| Crystal | Case | Functional | Remark | Result |
|---|---|---|---|---|
| gaseous NiF2 | name: nickel difluoride | binary-encounter-Bethe (BEB) theory on G0W0 levels//ωB97X-D3(BJ) | not checked against measurements | electron-impact ionization rate coefficient (Maxwellian electrons, kT = 2 eV) 2.5e-17 m³/s; electron-impact ionization rate coefficient (Maxwellian electrons, kT = 3 eV) 3.6e-16 m³/s; electron-impact ionization rate coefficient (Maxwellian electrons, kT = 5 eV) 3.6e-15 m³/s; electron-impact ionization rate coefficient (Maxwellian electrons, kT = 10 eV) 2.5e-14 m³/s |
| Al(CH3CH(CH2)CH3)(CH2CHCH2)* → Al(CH2CHCH2)* + CH3CH(CH2)CH3* on the Al-terminated NiAl(100) surface | - | harmonic transition-state theory on r2SCAN+rVV10//rev-vdW-DF2 | the same calculation in rev-vdW-DF2 missed its lab check on barriers | log10 of the forward rate constant in s⁻¹ (200 °C) 1.8; log10 of the forward rate constant in s⁻¹ (300 °C) 3.6; log10 of the forward rate constant in s⁻¹ (400 °C) 4.9; log10 of the backward rate constant in s⁻¹ (300 °C, per site at unit coverages) 1.1 |
| hydroxylated wurtzite ZnO(0001), with 5.6 bridging OH per nm² | Ta atom (in Cl4Ta; bonded to 4 Cl, and to 2 O of the surface) of reacted TaCl5 (split into Cl4Ta (on O and Zn) and Cl (on Zn)), coverage 0.92 per nm² | r2SCAN ΔSCF on r2SCAN+rVV10 geometries | its lab check passed, but had no case like this; the slab has an unscreened polarization field; the slab's own field lowers the top's lines by roughly 0.2 eV against the substrate's; its calibration, in a metal, may not carry over; other products may be lower; less sure, as electrons probably drifted into a level that the hole pulls down; less sure for a transition metal in a compound | core-level Ta 4f7/2 binding energy (from the vacuum level of the adsorbate-free surface, calibrated to one measured line) 29.58 eV |
| gaseous Sn(hmds)(OH) | name: (bis(trimethylsilyl)amido)(hydroxo)tin | binary-encounter-Bethe (BEB) theory on G0W0 levels//ωB97X-D3(BJ) | not checked against measurements | electron-impact ionization rate coefficient (Maxwellian electrons, kT = 2 eV) 1e-15 m³/s; electron-impact ionization rate coefficient (Maxwellian electrons, kT = 3 eV) 8e-15 m³/s; electron-impact ionization rate coefficient (Maxwellian electrons, kT = 5 eV) 5.1e-14 m³/s; electron-impact ionization rate coefficient (Maxwellian electrons, kT = 10 eV) 2.6e-13 m³/s |
| OH-terminated anatase TiO2(001) with 4.7 terminal OH groups per nm² | reaction OH* + CF3COOH → O2CCF3* + H2O (surface group's replacement), 1.28 nm² cell | rev-vdW-DF2//r2SCAN+rVV10 | not checked against measurements; a higher saddle may lie on the way; the saddle covers only a later part of the step; the saddle covers only part of the step | reverse barrier (from the adsorbed products) 0.01 eV |
| a bilayer of H-WSTe (Te-W-S from the bottom) on H-WSTe (S-W-Te from the bottom) sliding from AbA BcB to AbA CaC stacking | sites lettered from the bottom, anions in capitals | DFT (LDA) | not checked against measurements | lattice constant (fixed at the lone layer's) 3.300 Å; change in the electrostatic potential step (vacuum above minus below) 42.1 mV; switchable 2D polarization (half the magnitude of the change in the vertical dipole per area) 0.187 pC/m; sliding barrier 16.00 meV per unit cell; sliding barrier per area 1.697 meV/Å²; peak interlayer shear stress 454 MPa |
| cubic calcium difluoride | vacant Ca site paired with substitutional Y on the Ca site (Va_{Ca}–Y_{Ca}), in its lowest form at each charge | HSEsol | the supercell may bias an open shell's anisotropy; not checked against measurements | slope of the formation energy with tensile biaxial strain in the (001) plane (charge 0, minimum over orientations) -101 meV/%; slope of the formation energy with tensile biaxial strain in the (001) plane (charge 0, maximum over orientations) -18 meV/%; slope of the formation energy with tensile strain under uniaxial stress along [110] (charge 0, minimum over orientations) -28 meV/%; slope of the formation energy with tensile strain under uniaxial stress along [110] (charge 0, maximum over orientations) -3 meV/% |
| α-cristobalite SiO2(101) at a hydroxyl coverage of 4.9 nm⁻² (one OH per silanol Si) | reaction O-AlCl2* + H2 → O-AlHCl* + HCl (co-reactant's ligand exchange; following O-H* + AlCl3 → O-AlCl2* + HCl; the grafted Al is bonded to one O and one OH of the surface), 1.63 nm² cell | r2SCAN+rVV10 | - | highest occupied level of the slab (before the step, relative to vacuum) -8.35 eV; lowest unoccupied level of the slab (before the step, relative to vacuum) -1.95 eV; change in the cell's outward dipole (at the transition state, from the surface before the step) 0.19 e Å |